BeBaH4 [P4_2/nmc]
functional: DFT (r2SCAN)
effective mass of electrons: 0.49 m₀